Computed values

| Compound | Case | Method | Remark | Transition level above valence band of GaAs (+1/0) [eV] |
|---|---|---|---|---|
| V_O–F complex near the interface of Al$_2$O$_3$ with Ga-terminated GaAs(001) | 0.1 Å into the amorphous Al2O3 from interface 1, the upper cation-terminated (001) face of GaAs against Al2O3 | HISS | one site in one model; one charge is only metastable; the same calculation in HSE06 missed its lab check | 2.11 |
| an O vacancy near the interface of HfO2 on GaAs(110) | 2.0 Å into the amorphous HfO2 from interface 1, the upper (110) face of GaAs against HfO2, at a site bonded to 3 Hf | HISS | one site in one model; the same calculation in HSE06 missed its lab check | 0.68 |